Calculated properties

crystal	symmetry	system	experimental value	functional	calculated bandgap energy [eV]
orthorhombic Cs4K3RbHg4Te4	P222	-	-	HSE06 hybrid DFT	2.37
monoclinic Ga2SeS	Pm	2D form, 1-layer slab	-	HSE12s	3.06
tetragonal MgScNi	P4/mmm	(110)-oriented surface, slab thickness = 9.0 Å	-	DFT (PBEsol)	0.00
B-vanadium pentoxide	C2/c	-	V2O5 (Pmmn): band gap = 2.1 eV	HSE06 hybrid DFT	2.54
tetragonal SrAuCuSi2	I-4m2	(100)-oriented surface, slab thickness = 8.5 Å	-	DFT (PBEsol)	0.00
Ga2PAs	-	film with its surfaces parallel to the (110) planes, thickness t ≈ 10 Å	-	DFT (PBEsol)	0.58
hexagonal magnesium nitride (Mg3N2)	P6_3/mmc	(10-10)-oriented surface, slab thickness = 9.0 Å	bulk Mg3N2 (anti-bixbyite, Ia-3): band gap = 2.8 eV	HSE06 hybrid DFT	1.24
rhombohedral Ti3W3Al2	R32	-	-	r2SCAN meta-GGA	0.00
SrPdRuGe2	I-4m2	(100) surface, 8.4 Å film	-	DFT (PBEsol)	0.00
orthorhombic Hf5TiCuTe2	Amm2	-	-	r2SCAN+SOC	0.00
tetragonal Mo8Ru	I4/mmm	(110)-oriented surface, slab thickness = 6.6 Å	-	DFT (PBEsol)	0.00
trigonal MgCd3SeTe3	P3m1	(11-20)-oriented surface, slab thickness = 6.8 Å	-	HSE06 hybrid DFT	2.67